Simulation summary

Ru(EtCp)2 adsorbed on bare bixbyite Y2O3(111), coverage 0.52 per nm², intact by r²SCAN+rVV10 => shortest adsorbate–surface C–Y distance 2.99 Å, largest-magnitude change in Ru-C bond length on adsorption (signed) -0.015 Å, largest change in C-C bond length on adsorption 0.013 Å